DFT results

Compound & Space group & Theory & Calculated band gap [eV] \\
\hline
YAg2AlH8 & I-4 & PBE0 & 2.31 \\